Computed values

(Zn, Si)-codoped w-AlN with Zn on 12.5% and Si on 12.5% of cation sites, stress-free, Al₃₆Zn₆Si₆N₄₈ SQS supercell, one configuration; r²SCAN; longitudinal acoustic velocity along c (open circuit) 10.44 km/s
(Mg, Ti)-codoped w-AlN with Mg on 8.33% and Ti on 8.33% of cation sites, (0001) epitaxial film, +2% biaxial strain, alloy modeled by one Al₄₀Mg₄Ti₄N₄₈ SQS; DFT-LDA (remark: not checked against measurements); longitudinal acoustic velocity along c (open circuit) 9.45 km/s
(Zn, Ti)-codoped w-AlN with Zn on 8.33% and Ti on 8.33% of cation sites, stress-free, Al₄₀Zn₄Ti₄N₄₈ SQS supercell, one configuration; HSE; longitudinal acoustic velocity along c (open circuit) 9.99 km/s
wurtzite-structure AlN with 6.25% cation-site occupancy by silicon and 2.08% charge-compensating metal-site vacancies, (0001) epitaxial film, +3% biaxial strain, alloy modeled by one Al₄₄Si₃N₄₈ SQS; r²SCAN (remark: not checked against measurements); longitudinal acoustic velocity along c (open circuit) 10.37 km/s